Computed values

compound, space group, system, theory, result
MgLa2Ir4Si3, C222, "Au substituting for Ir (site 2 of 3), 1 in 12", DFT (r2SCAN), lattice parameter a 5.945 angstrom; b lattice parameter 5.890 angstrom; length of lattice vector c 10.40 angstrom; average nearest-neighbor distance at the 4-coordinate dopant site 2.555 angstrom; volumetric strain based on volume per atom 0.851 %
Hf3N, R-3c, "Ti substituting for Hf, 1 in 24", DFT (r2SCAN), lattice parameter a 5.551 angstrom; length of lattice vector c 15.50 angstrom; average nearest-neighbor distance at the 2-coordinate dopant site 2.143 angstrom; volumetric strain based on volume per atom -0.790 %
pyrite-type IrO2, -, "P_O center, 1 of 16 replaced", DFT (r2SCAN), lattice parameter a 4.947 angstrom; average nearest-neighbor distance at the 3-coordinate dopant site 2.045 angstrom; volumetric strain based on volume per atom 3.922 %
Mg15Mn, #187, -, DFT (r2SCAN), lattice parameter a 6.340 angstrom; length of lattice vector c 10.12 angstrom
Ru4Ni3, -, "film, in (100) orientation,, ≈8-Å-thick layer, film plane {221} in the underlying cubic frame", DFT (PBEsol), lattice parameter a 2.622 angstrom; b lattice parameter 7.627 angstrom; average distance from each atom to its closest neighbor 2.466 angstrom; vertical distance between the top and bottom atoms 7.622 angstrom
Co2AuSn4, #166, -, DFT (r2SCAN), lattice parameter a 4.157 angstrom; length of lattice vector c 27.10 angstrom; ρ 9.699 g/cc; average distance from each atom to its closest neighbor 2.616 angstrom; min. internuclear distance 2.587 angstrom
TaNb4Si3, #15, "Ga_Si center (next to 8 Nb and 2 Si), 1 of 12 replaced", DFT (r2SCAN), lattice parameter a 11.26 angstrom; b lattice parameter 10.04 angstrom; length of lattice vector c 5.101 angstrom; average nearest-neighbor distance at the 10-coordinate dopant site 2.665 angstrom; volumetric strain based on volume per atom 0.474 %
Zr5AgSn3, P63/mcm, "Ga substituting for Sn, 8.33% Ga", DFT (r2SCAN), lattice parameter a 8.701 angstrom; length of lattice vector c 5.924 angstrom; average nearest-neighbor distance at the 9-coordinate dopant site 2.954 angstrom; volumetric strain based on volume per atom -0.689 %
Ti3Pd5, #123, "In_Ti center (next to 9 Pd and 5 Ti), with 16.7% indium", DFT (r2SCAN), lattice parameter a 3.275 angstrom; length of lattice vector c 11.60 angstrom; average nearest-neighbor distance at the 14-coordinate dopant site 2.943 angstrom; volumetric strain based on volume per atom 1.281 %
Cr, #229, "Ga_Cr center, 1 of 32 replaced", DFT (r2SCAN), lattice parameter a 2.826 angstrom; average nearest-neighbor distance at the 8-coordinate dopant site 2.514 angstrom; volumetric strain based on volume per atom 0.729 %
GaAl3As4, #156, -, DFT (r2SCAN), lattice parameter a 4.003 angstrom; length of lattice vector c 26.35 angstrom
In2Al5P4Sb3, #8, -, DFT (r2SCAN), lattice parameter a 13.82 angstrom; b lattice parameter 4.151 angstrom; length of lattice vector c 12.46 angstrom